Computed values

crystal  space group  method  result
tetragonal Li$_2$HgPbO$_4$  I$\bar{4}$2m  HSE06  formation energy per atom -1.12 eV atom⁻¹
CaNi4S2O6  P-3m1  HSE06  atomic volume 12.6 Å³ per atom